Calculated properties

hexagonal NiAg (space group P6₃/mmc, No. 194) | DFT-PBEsol (remark: doubtful) | DOS within ~0.2 eV of EF 1.010 states/eV per atom | spin polarization P close to the Fermi level -41.74 %
tetragonal CrCuTe₂ (space group P4/mmm, No. 123) | PET-OMat-S (machine-learned potential) | bulk modulus K 63 GPa